We ran GGA-PBEsol on Na2K3Br5 (I4/mmm) (constrained to the K3In2Br5 lattice) and found that its electron effective mass m* is 0.37 m_e.
When Hg2Cd3Se3Te2 (R3m) is calculated with WC (remark: doubtful: it includes the strain energy of another functional's geometry), the formation energy from the elements is -0.3 eV/atom.
We ran SevenNet-0 (machine-learned potential) on Mo10CuNiAl4 (I-42m) and found that its elastic stiffness coefficient c44 is 52.39 GPa, its Poisson's ratio (Hill) is 0.349, its speed of sound (longitudinal, polycrystalline) is 6.131 km s⁻¹, its shear sound speed (polycrystalline) is 2.950 km s⁻¹ and its ΘD (elastic) is 399.5 K.
When Pt2SnSSe5 (P3m1) is calculated with LDA+SOC, the electronic DOS in a window of about ±0.2 eV centered on the Fermi energy is 0.150 states/eV per atom.